Simulation summary

| compound | space group | functional | calculated band-gap energy [eV] |
|---|---|---|---|
| monoclinic La₃SbS₃ | Cc, no. 9 | HSE06 | 1.26 |